HSE06 gives K3 Lu2 Te6 Y1 in C2/m a hole mass (harmonic mean over directions) of 0.329 m_e, a shear modulus (Hill average) of 18.85 GPa, a Young's modulus (Hill average) of 46.72 GPa, a highest zone-centre vibration of the computed cell of 166.5 cm⁻¹, an energy of mixing from KLuTe2 and KYTe2 in the R-3m structure of 0.412 meV/atom and a Poisson's ratio (Hill average) of 0.239.